| formula | space group | case | functional | remark | result |
|---|---|---|---|---|---|
| amorphous 1:1:2 indium-gallium-zinc oxide | - | O vacancy holding one H (charge 0; as H on metal; the missing O was bonded to 2 In and 2 Zn; nearest metals In at 2.0 Å, Zn at 2.1 Å, In at 2.2 Å, Zn at 2.2 Å and Zn at 3.5 Å) | HSE06 | not checked against measurements; a learned potential made the glass | energy relative to the average of the two neighboring charge states (positive if this form is never stable) 0.66 eV |
| the aqueous cleavage of the Si-C bond of Si(OH)3-CH2Si(OH)3 (a cluster model of SiC or SiCO) by HF | - | 3 further explicit waters, etchant at 1 mol/L, associative path | PBE0-D3(BJ)/SMD//B3LYP-D4 | this method missed its lab check | largest free energy barrier at 25 °C measured from the reactants or any preceding minimum 141.7 kJ mol⁻¹; log10 of the Eyring rate constant per bond (s⁻¹) at 25 °C and 1 M etchant -12.0 |
| bare Cu2O(111) | - | O atom (bonded to C; one of 5 alike) of intact adsorbed Mo(CO)6, coverage 0.81 per nm² | HSE06 ΔSCF on r2SCAN+rVV10 geometries | not checked against measurements; another termination may be more stable; the surface is metastable, as it has a lower form; partly dissociated, with a bond stretched by over 18%; includes a rearrangement of the slab; a bond of the surface opens; less sure, as electrons probably drifted into a level that the hole pulls down | core-level O 1s binding-energy shift relative to O bonded to C in gaseous hexacarbonylmolybdenum -1.18 eV |
| hydroxylated (101) face of α-cristobalite SiO2 with 4.9 OH nm⁻² present as single silanols | - | band of the rock of CH3 bonded to C (mixed with the C-C stretch of CH3 bonded to C; the 2nd highest in wavenumber of 3 such; 5 modes per cell) at the reacting site after the step O-H* + Mo(NtBu)2(NMe2)2 → O-Mo(NtBu)2(NMe2)* + HNMe2, 1.6 nm² surface cell | r2SCAN+rVV10 | such values missed their lab check in r2SCAN+rVV10; the product may have lower forms | ω_harm (intensity-weighted mean) 949 cm⁻¹; harmonic vibrational frequency upon H-to-D isotopic substitution 730 cm⁻¹ |
| amorphous ternary oxide containing gallium and zinc in a mole ratio of 2 to 1 | - | O atom (neighbours Ga at 1.81 Å (which has 4 O), Ga at 1.85 Å (4 O), Zn at 1.93 Å (4 O)), quenched sample no. 1, free of defects, convolved with a 1 eV broadening function, energies calibrated on the observed peak of ZnO | r2SCAN with half a core hole | not checked against measurements; a learned potential made the glass | O K-edge absorption cross section at the 1st of 2 peaks 1.47 Mb; O K-edge XANES peak height (absolute cross section, 2nd of 2 peaks) 0.54 Mb |
| Ge at the Ru(0001)/TiN(111) coincidence interface with Ti-terminated TiN | - | Ru replaced by a solute atom 1.2 Å from the interface, coverage one solute per 1.01 nm², 16 and 13 surface cells matched, relative rotation 13.9°, TiN strained 0.3% and 0.3% | r2SCAN | not checked against measurements; an idealized interface, with no sites tried inside the TiN | segregation energy relative to a substitutional site in bulk Ru (negative = favorable segregation) -0.68 eV |
| CF4 on the chlorinated monoclinic HfO2 (-111) surface (Cl: 2.3 terminal, 6.9 bridging per nm²) | - | molecular adsorbate, areal density 0.76 nm⁻² | r2SCAN+rVV10 | - | surface preparation energy (distortion to the adsorption geometry) 0.00 eV; adsorbate preparation energy 0.00 eV; interaction energy of the deformed adsorbate and surface -0.21 eV; nonlocal dispersion contribution to the adsorption energy -0.16 eV; adsorption-induced change in zero-point energy 0.01 eV; highest harmonic ν̃ of the adsorbate 1249 cm⁻¹ |
| GaAl3P4 | P-43m | interstitial Ag, an ordered alloy | r2SCAN with HSE06 band edges | a lower state may be missing | highest stable charge state 1 e; lower end of the stable charge-state range -1 e |
| amorphous 1:4:1 indium-gallium-zinc oxide | - | O atom (bonded to 1 Ga and 1 Zn; to 1 In, 1 Ga and 1 Zn without the defect; 1.43 Å from the defect) at interstitial H (charge -1; as a hydroxyl; nearest metals Zn at 2.4 Å, Ga at 2.5 Å, In at 2.6 Å, Zn at 2.7 Å and Zn at 2.7 Å) | HSE06 on r2SCAN geometries | such values missed their lab check; a learned potential made the glass; it may ionize in a larger cell; metals trap two of the electrons, and in HSE06 such forms are almost never as stable as charge +1 | ¹⁷O NMR quadrupolar coupling parameter C_Q -6.16 MHz |
| amorphous ternary oxide containing gallium and zinc in a mole ratio of 5 to 1 | - | O atom (neighbours Ga at 1.81 Å (which has 4 O), Ga at 1.87 Å (3 O), Ga at 2.12 Å (5 O); 3.41 Å from the defect) at an O vacancy holding one H (charge 0; as H on metal; the missing O was bonded to 2 Ga and 2 Zn; nearest metals Zn at 1.8 Å, Ga at 1.9 Å, Ga at 2.0 Å, Zn at 2.2 Å and Ga at 3.3 Å) | LAK on r2SCAN geometries | not checked against measurements; a learned potential made the glass; it may ionize in a larger cell; this form is never the stable one in HSE06 | A_iso(¹⁷O) -96.0 MHz; principal ¹⁷O hyperfine coupling constant of smallest magnitude -88.0 MHz; intermediate-magnitude principal value of the ¹⁷O hyperfine tensor -88.0 MHz; ¹⁷O HFC tensor principal value of greatest magnitude -112 MHz |
| gaseous CBrI | - | name: bromoiodomethylene | G0W0@ωB97X-D3(BJ)//ωB97X-D3(BJ) | - | ionisation energy of occupied level 7, counted from the highest, degenerate levels grouped 18.4 eV |
| tungsten carbide | P-6m2 | vacancy-mediated Bi diffusion, on the W sublattice, in a pair with one W vacancy | r2SCAN | - | Bader charge on Bi at the saddle point 1.20 e; transition-state bismuth magnetic moment 0 Bohr magnetons; defect relaxation volume in the saddle-point configuration 8.7 Å³; shortest Bi-C interatomic distance at the saddle point 2.30 Å; shortest Bi-W interatomic distance at the saddle point 2.84 Å |
| elementary step CCHCH2CHCCHCO* + * → CCHCH2CHCCHC* + O* on Pt(111) | - | - | harmonic transition-state theory on RPBE//rev-vdW-DF2 | - | log10 k_fwd (s⁻¹) at 200 °C -18.9; log10 k_fwd (s⁻¹) at 300 °C -13.4; log10 k_fwd (s⁻¹) at 400 °C -9.5; log10 of the reverse rate coefficient in s⁻¹ per surface site at 300 °C, for unit coverages of the reacting species 0.3 |
| clean (110) facet of RuAl | - | ordered monolayer of the sulfonic acid C12H26O3S (R-SO3H → RSO3* + ½ H2, R = dodecyl), surface density 3.19 molecules per nm², 2 in each cell | BEEF-vdW on rev-vdW-DF2 geometries | this kind of calculation missed its lab check; r2SCAN+rVV10's magnetism here may be an artefact; such changes were mostly too negative | ΔWF upon coating -0.73 eV |
| amorphous 1:3:2 indium-gallium-zinc oxide | - | Ga atom (neighbours O at 1.83, 1.84, 1.85 and 1.85 Å; nearest metal Zn at 2.90 Å; 2.33 Å from the defect) at an O vacancy (charge +2; the missing O was bonded to 1 In, 2 Ga and 1 Zn; nearest metals In at 2.0 Å, Ga at 2.3 Å, Zn at 2.4 Å, Ga at 2.4 Å and In at 2.7 Å) | r2SCAN | such values missed their lab check; a learned potential made the glass; includes a lasting rearrangement of the glass; the sign means little, as η is near 1 | ⁷¹Ga quadrupole coupling C_Q (eQV_zz/h) -7.4 MHz; quadrupole asymmetry parameter η 0.95 |
| bare Cu(111) | - | reaction CoCp(CO)2 → Co(C5H5)(CO)* + CO* (dissociative adsorption), 0.88 nm² cell | r2SCAN+rVV10 | this method missed its lab check on barriers; a structure isn't fully relaxed | activation barrier from the adsorbed state 0.25 eV; saddle-point energy relative to the separated reactants -1.07 eV; reverse activation barrier E_a(rev) 0.47 eV; overall reaction barrier, maximum energy rise from any state to a subsequent state 0.25 eV |